{"formula": "SnInRh2", "sg": "No. 123", "xc": "r2SCAN", "calculated energy gap [eV]": 0.0}
{"formula": "PdAuF5", "sg": "C2/c", "xc": "r2SCAN", "electron effective mass [m_0]": 1.40}
{"formula": "YAu2InGa", "sg": "P4/nmm", "xc": "r2SCAN", "bulk modulus K [GPa]": 100}
{"formula": "Ir6MoTi5", "sg": "No. 71", "xc": "r2SCAN", "400–700 nm absorption cross section per volume of a sphere in water in the small-particle limit [μm²/μm³]": 7.4, "700–1350 nm absorption cross section per volume of a sphere in water in the small-particle limit [μm²/μm³]": 2.4}